Simulation summary

FGeNSnSr6 in F-43m, #216; r2SCAN meta-GGA; min. optical phonon freq. at Γ (imag. as negative): -38.12 cm-1
CrB-type BNi, -4.5% uniaxial strain parallel to [010]; DFT (PBEsol); min. optical phonon freq. at Γ (imag. as negative): 224.1 cm-1
KPbIrH6 in F-43m; DFT-LDA; min. optical phonon freq. at Γ (imag. as negative): 59.35 cm-1
GeO4Ti in I-4m2, #119, (001) biaxial strain, ε = +2%; DFT (PBEsol); min. optical phonon freq. at Γ (imag. as negative): 172.1 cm-1
CuAl in Pnma; PET-OMat-S (machine-learned potential); min. optical phonon freq. at Γ (imag. as negative): 34.55 cm-1
Mn2RuSi in F-43m, #216; PET-OMat-S (machine-learned potential); min. optical phonon freq. at Γ (imag. as negative): 255.5 cm-1
TaFePtPd in I-4m2, -2% biaxial strain in the (001) plane; EAM (force field) (remark: doubtful: it relaxed to a cell whose proportions differ from the given one's by over 8%); min. optical phonon freq. at Γ (imag. as negative): 109.9 cm-1
InAl5As3P3 in P3m1, -3% biaxial strain in the (0001) plane, other dimensions held; HSE06 hybrid DFT; min. optical phonon freq. at Γ (imag. as negative): 37.40 cm-1
MgPb2S2Se in I4/mmm, #139; r2SCAN meta-GGA; min. optical phonon freq. at Γ (imag. as negative): 32.79 cm-1
NaAgAl2S4 in I-4, -1% biaxial strain in the (001) plane; r2SCAN meta-GGA; min. optical phonon freq. at Γ (imag. as negative): 59.25 cm-1
AgCl2Cs in P4/nmm, #129; DFT (PBEsol); min. optical phonon freq. at Γ (imag. as negative): 30.56 cm-1
Al4AsNP2 in P-4m2, #115; BEEF-vdW; min. optical phonon freq. at Γ (imag. as negative): 91.67 cm-1